First-principles data

- amorphous In-Zn oxide (In:Zn = 5:1), In atom (bonded to 6 O at 2.08 to 2.41 Å), defect-free, quenched sample 4: LAK on r2SCAN geometries (remark: such values missed their lab check, which had only other elements; a learned potential made the glass; the sign means little, as η is near 1) ¹¹⁵In quadrupolar coupling constant C_Q 216 MHz
- amorphous In-Zn oxide (In:Zn = 1:3), In atom (bonded to 6 O; 2.74 Å from the defect) at interstitial H (charge -1; as a hydroxyl; nearest metals Zn at 2.3 Å, Zn at 2.5 Å, Zn at 2.7 Å, In at 2.7 Å and In at 2.7 Å): LAK on r2SCAN geometries (remark: such values missed their lab check, which had only other elements; a learned potential made the glass; it may ionize in a larger cell; metals trap two of the electrons, and in HSE06 such forms are almost never as stable as charge +1) ¹¹⁵In quadrupolar coupling constant C_Q 175 MHz
- amorphous 2:3:1 indium-gallium-zinc oxide, In atom (bonded to 6 O; 2.70 Å from the defect) at interstitial H (charge +1; as a hydroxyl; nearest metals Ga at 2.4 Å, Ga at 2.6 Å, In at 2.7 Å, Ga at 2.8 Å and Ga at 3.0 Å): r2SCAN (remark: such values missed their lab check, which had only other elements; a learned potential made the glass) ¹¹⁵In quadrupolar coupling constant C_Q -187 MHz, quadrupole asymmetry parameter η 0.71
- amorphous In-Ga-O with In:Ga = 2:1, In atom (bonded to 7 O; to 6 O without the defect; 2.56 Å from the defect) at interstitial H (charge +1; as a hydroxyl; nearest metals In at 2.5 Å, In at 2.6 Å, Ga at 2.6 Å, In at 3.0 Å and In at 3.3 Å): HSE06 on r2SCAN geometries (remark: such values missed their lab check, which had only other elements; a learned potential made the glass; the sign means little, as η is near 1) ¹¹⁵In quadrupolar coupling constant C_Q 255 MHz
- amorphous In-Ga-Zn oxide (In:Ga:Zn = 3:1:2), In atom (bonded to 6 O; 3.76 Å from the defect) at interstitial H (charge -1; as H on metal; nearest metals Zn at 1.6 Å, Zn at 1.8 Å, Zn at 3.0 Å, Zn at 3.6 Å and Ga at 3.7 Å): r2SCAN (remark: such values missed their lab check, which had only other elements; a learned potential made the glass; usually not the lowest form at this charge; includes a lasting rearrangement of the glass) ¹¹⁵In quadrupolar coupling constant C_Q -134 MHz, quadrupole asymmetry parameter η 0.70
- amorphous In-Ga-Zn oxide (In:Ga:Zn = 2:1:3), In atom (bonded to 7 O; to 6 O without the defect; 3.81 Å from the defect) at an O vacancy holding two H (charge 0; as two H on metals; the missing O was bonded to 1 Ga and 3 Zn; nearest metals Zn at 1.9 Å, Zn at 2.0 Å, Zn at 2.5 Å, Ga at 3.2 Å and Zn at 3.3 Å): LAK on r2SCAN geometries (remark: such values missed their lab check, which had only other elements; a learned potential made the glass) ¹¹⁵In quadrupolar coupling constant C_Q -211 MHz
- amorphous 1:2:1 indium-gallium-zinc oxide, In atom (bonded to 6 O; 3.39 Å from the defect) at an O vacancy with one H 3.5 Å away (charge -1; as H on metal; the missing O was bonded to 1 In and 2 Ga; the metals nearest to the vacant site are In at 1.5 Å, Ga at 1.7 Å, In at 2.6 Å, Ga at 2.9 Å and Ga at 3.2 Å): HSE06 on r2SCAN geometries (remark: such values missed their lab check, which had only other elements; a learned potential made the glass; metals trap two of the electrons, and in HSE06 such forms are almost never as stable as charge +1) ¹¹⁵In quadrupolar coupling constant C_Q 251 MHz
- amorphous 3:2:1 indium-gallium-zinc oxide, In atom (bonded to 6 O at 2.11 to 2.24 Å), pristine, quenched model 8: r2SCAN with semicore states (remark: such values missed their lab check, which had only other elements; a learned potential made the glass) ¹¹⁵In quadrupolar coupling constant C_Q -103 MHz